First-principles data

KNaCa2Gd4Al2Ti2O16 (space group Cmm2) was studied in HSE06 hybrid DFT, where its calculated E_gap equals 3.83 eV.
Within r2SCAN meta-GGA, Ba2Nb7O6N4 (space group I4/mmm) is found to have a bulk modulus K of 182 GPa.
BiP9 (space group P21/m) was studied in HSE06 hybrid DFT, where its volume equals 26.9 Å^3/atom.
Within r2SCAN+rVV10, the (10-1) surface of Bi3SbTeSe3S4 (space group Cm) (remark: may be polar) is found to have a surface formation energy of 0.45 J m-2.
A (3 1 0)-oriented surface of MoF3 (space group Pm-3m) was studied in r2SCAN+U+rVV10 (remark: the crystal distorts in a learned potential), where its χ (semilocal DFT) equals 3.61 eV and its IE (semilocal DFT) equals 7.77 eV.
A (1 1 1)-oriented surface of ordered Mg0.25Zn2.75Ni2Ge (space group P1) was studied in RPBE (remark: on the MgZn3 side of (111), C next to Zn, O to Mg and Zn), where its DFT-RPBE energy of side-by-side CO2 dissociation products equals 0.19 eV.
Within r2SCAN meta-GGA, a (1 0 0)-oriented surface of RuCo2ScB2 (space group Cmmm) is found to have a surface formation energy of 2.50 J m-2.
A (1 1 1)-oriented surface of LaLi3N2 (space group Pmc21) was studied in r2SCAN meta-GGA, where its surface formation energy equals 1.00 J m-2.